crystal & space group & theory & atomic volume [A^3/atom] \\
\hline
hexagonal AgGeSb & P6$_3$mc, hexagonal & r2SCAN-L & 24 \\
triclinic BiGeSb$_3$SiZn$_2$ & P1, triclinic & GGA-PBEsol & 28 \\